Simulation summary

crystal	space group	system	functional	result
trigonal ScPtIn	P31m	-	DFT (PBE)	density of states within about 0.4 eV of the Fermi energy 0.558 states/eV per atom
WTiTeSe3	-	2D sheet	DFT-LDA	density of states within about 0.4 eV of the Fermi energy 0.608 states/eV per atom
cubic PdSb2	Pa-3	-	DFT (PBEsol)	density of states within about 0.4 eV of the Fermi energy 0.337 states/eV per atom
ZrTiN2	P4/mmm	O substituting for N (next to 4 Ti and 2 Zr), 12.5% O	DFT (PBE)	density of states within about 0.4 eV of the Fermi energy 0.379 states/eV per atom
orthorhombic LiBC5	Amm2	-	DFT (PBE)	density of states within about 0.4 eV of the Fermi energy 0.024 states/eV per atom; G_Hill 93.47 GPa; Young's modulus (Voigt–Reuss–Hill average) 227.3 GPa
PdNiSi	P31m	-	AM05	density of states within about 0.4 eV of the Fermi energy 0.256 states/eV per atom
CoS2	Pa-3	P substituting for S, 1 in 16	DFT (PBEsol)	density of states within about 0.4 eV of the Fermi energy 0.579 states/eV per atom; spin polarization near EF 20.09 %; total magnetic moment per cell 5.263 μB; max. atomic spin moment ms 0.713 μB
TiMo2SnS8	C2/m	-	GFN1-xTB (tight binding)	density of states within about 0.4 eV of the Fermi energy 0.667 states/eV per atom
CoNi3Al4	Im-3m	Si substituting for Al, 1 in 16	r2SCAN meta-GGA	density of states within about 0.4 eV of the Fermi energy 0.362 states/eV per atom; spin polarization near EF -13.02 %; total magnetic moment per cell 6.044 μB; max. atomic spin moment ms 1.200 μB
Nb3C2I	P-3m1	-	DFT-LDA	density of states within about 0.4 eV of the Fermi energy 0.465 states/eV per atom
tetragonal MgY2Ge2	P4/mbm	neutral vacancy on the Mg sublattice, simulation box of 30 atoms	DFT (PBEsol)	density of states within about 0.4 eV of the Fermi energy 0.411 states/eV per atom
monoclinic Ta3Hf2MnSb2	Pm	-	DFT (PBE)	density of states within about 0.4 eV of the Fermi energy 0.748 states/eV per atom; spin polarization near EF -9.52 %; max. atomic spin moment ms 1.999 μB; ΔH_mix relative to Ta3Mn3Sb2 (Pmm2) and Ta3Hf3Sb2 (Pmm2) -26.15 meV atom⁻¹